Within DFT-PBEsol, a freestanding sheet of WMoS4 (tungsten molybdenum sulfide) (uniaxial strain ε_yy = +2%, y in-plane and ⊥ shortest lattice vector) (remark: without LO-TO splitting) is found to have a highest zone-center phonon of 456 cm-1.
Mo4S5Se3 (Pm) (Pm order with 50% unlike pairs) was studied in PBE+D3(BJ), where its computed smallest direct gap equals 1.197 eV.
Within DFT-PBEsol, a freestanding sheet of GeSSe (remark: doubtful) is found to have a work function of 5.87 eV.
Within MACE-MPA-0 (machine-learned potential), NbO2 (P42/mnm) (on the lattice of RuO2) is found to have a lowest optical phonon at the zone centre (negative if imaginary) of -124.4 cm⁻¹.
In experiments on HgCl (I4/mmm), the density is 7.166 g/cm³ (calomel, X-ray density) and a = 4.46, c = 10.91 Å (HgCl type). HgCl (mercury chloride) (I4/mmm) was studied in r2SCAN+D3(BJ), where its density equals 7.195 g/cm³, its mean distance to the nearest neighbour equals 2.458 Å, its lattice constant a equals 4.442 Å, its lattice constant c equals 11.04 Å and its mean distance from the Cl site to its first shell of neighbours equals 2.458 Å.
Cr3Si-type PtNb3 was studied in MACE-MPA-0 (machine-learned potential), where its formation energy equals -0.43 eV/atom.
Within DFT-PBE, a sheet of SnS2 (+2% uniaxial strain along a shortest lattice vector) is found to have a lowest optical phonon at the zone centre (negative if imaginary) of 182.2 cm⁻¹.
Within PBE+D3(BJ), Li2H2OTe (Pm) is found to have a mean distance from the Te site to its first shell of neighbours of 1.699 Å.